First-principles data

According to r2SCAN, Mo4W3Ta [Immm] has a lattice constant a of 3.176 Å, a lattice constant b of 4.498 Å, a lattice constant c of 17.93 Å, a density of 14.48 g/cm³, a mean distance to the nearest neighbour of 2.728 Å and a shortest distance between two atoms of 2.706 Å.

According to r²SCAN+D3(BJ), Mo3WS7Te [Pm] has a lattice constant a of 5.544 Å, a lattice constant b of 3.215 Å and a lattice constant c of 12.72 Å.